{"formula": "CrNiPt2", "sg": "I4/mmm", "xc": "r2SCAN+SOC", "orbital moments (spins along [1 −1 0], Cr) [μB]": 0.050, "orbital moments (spins along [1 −1 0], Ni) [μB]": 0.028, "orbital moments (spins along c, Ni) [μB]": 0.025}
{"formula": "CuAuZn₂", "sg": "Pmmn", "case": "recoil-free γ-ray resonance absorption by gold-197", "xc": "DFT (r2SCAN)", "quadrupole splitting (Au) [mm/s]": -0.27, "field gradient Vzz (Au) [×10²¹ V/m²]": -2.53, "field gradient's asymmetry (Au)": 0.05}
{"formula": "Ni₄Au₂Si₇", "sg": "C2/m", "xc": "DFT (r2SCAN)", "field gradient Vzz (Au) [×10²¹ V/m²]": 20.9, "field gradient's asymmetry (Au)": 0.81, "quadrupole coupling size (Au) [MHz]": 277, "highest NQR line (Au) [MHz]": 153}
{"formula": "wurtzite beryllia", "case": "Li substitutional on Be complexed with a Li substitutional on Be", "xc": "hybrid DFT (HSE06)", "remark": "the host may rearrange around Li_Be–Li_Be(+1)", "transition level above valence band (+1/0) [eV]": 0.35, "transition level below conduction band (+1/0) [eV]": 9.23}
{"formula": "YBiO₃", "sg": "R3c", "case": "Fe substitutional on Y, at the allowed chemical potentials that minimize its formation energy", "xc": "r2SCAN with HSE06 band edges", "remark": "further charges may be stable", "formation energy with Fermi level at valence band top (charge +3) [eV]": -1.57, "formation energy with Fermi level at valence band top (charge +2) [eV]": -1.68, "formation energy with Fermi level at valence band top (charge +1) [eV]": -0.51, "formation energy with Fermi level at valence band top (charge 0) [eV]": 0.64}
{"formula": "NaCuZrS₃", "sg": "Cmcm", "xc": "HSE06+SOC", "undoped Seebeck coefficient (600 K) [μV/K]": 79}
{"formula": "Pmc21 AlInN2(100) [wurtzite (11-20)] on P63mc PbI2(0001) [4H polytype]", "xc": "r2SCAN+rVV10 with HSE06 band edges", "remark": "this method missed its lab check", "valence offset (film less substrate) [eV]": -0.06, "conduction offset (film less substrate) [eV]": 0.41}
{"formula": "Sc3FeGa3Ge2", "sg": "P-62m", "xc": "DFT (r2SCAN)", "remark": "The state that began with all its spins parallel has lost its moments, and lies 54 meV per spin above this order in r2SCAN, which is far less than parallel spins do in the model. So its spins don't follow the model, and none of these values can be relied on", "Neel temperature [K]": 89, "mean field temperature [K]": 575}
{"formula": "SrTiN2", "sg": "P4/nmm", "case": "Eu on Sr's site, in the growth that favours it most", "xc": "r2SCAN with HSE06 band edges", "formation energy with Fermi level at valence band top (charge +2) [eV]": -0.86, "formation energy with Fermi level at valence band top (charge 0) [eV]": 0.10}
{"formula": "yttrium oxide fluoride", "sg": "Pnma", "xc": "DFT (r2SCAN)", "mean linear thermal expansion (100 K) [ppm/K]": 3.3, "mean linear thermal expansion (200 K) [ppm/K]": 7.2, "mean linear thermal expansion (300 K) [ppm/K]": 8.9, "mean linear thermal expansion (400 K) [ppm/K]": 9.6, "mean linear thermal expansion (500 K) [ppm/K]": 10.0, "mean linear thermal expansion (700 K) [ppm/K]": 10.3}
{"formula": "Sc5Co2RhIn2", "sg": "P4/mbm", "xc": "DFT (r2SCAN)", "mean spins by Hirshfeld partitioning (Co) [μB]": 0.66}
{"formula": "Mn₃As", "sg": "I4/mmm", "xc": "DFT (r2SCAN)", "mean Bader charge (Mn) [e]": 0.35, "mean Bader charge (As) [e]": -1.05}
{"formula": "Ru₂TaSi", "sg": "I4/mmm", "xc": "DFT (r2SCAN)", "magnetic moment [μB per atom]": 0.00}
{"formula": "AgTcO₄F", "sg": "P1̄", "xc": "r2SCAN+rVV10 shifted to the HSE06 gap", "refractive index at 589 nm (at 28° from a)": 2.68, "refractive index at 589 nm (at 39° from b)": 3.62, "refractive index at 589 nm (at 37° from c)": 4.56}
{"formula": "Sc₄CoNi₂Cu", "sg": "R3̄m", "xc": "r2SCAN+SOC", "magnetic anisotropy constant [MJ/m³]": -0.0066, "magnetic anisotropy energy [meV per magnetic atom]": -0.0053}
{"formula": "Sr₂Ge₃O₈", "sg": "C2/m", "case": "Al substitutional on Ge, Wyckoff position 4h (0, 0.26, 0.5), at the chemical potential limit most favourable to the defect", "xc": "r2SCAN with HSE06 band edges", "formation energy with Fermi level in mid gap [eV]": 1.03}